{"compound": "FeNb4V3Se20", "space_group": "Pm", "method": "r²SCAN+rVV10", "centroid of the occupied Se 4p PDOS (EF = 0) [eV]": -3.54}
{"compound": "Ba3Sr4O7", "space_group": "Immm", "method": "r²SCAN", "ratio of bulk to shear moduli (K/G)": 1.79, "speed of sound (longitudinal) [km/s]": 5.13, "transverse wave speed cT [km/s]": 2.90, "average sound velocity [km/s]": 3.23, "Debye characteristic temperature [K]": 360, "minimum lattice contribution to the thermal conductivity [W/m·K]": 0.86}
{"compound": "NiMg₂Y", "space_group": "Cmcm", "method": "r²SCAN", "distance between the nearest magnesium and nickel atoms [Å]": 2.71, "distance between the nearest yttrium and nickel atoms [Å]": 2.86}
{"compound": "CuPd₂W", "space_group": "P4/mmm", "method": "r²SCAN", "mean Bader charge on tungsten atoms [e]": 0.75, "mean Bader charge on palladium atoms [e]": -0.45, "mean Bader charge on copper atoms [e]": 0.16}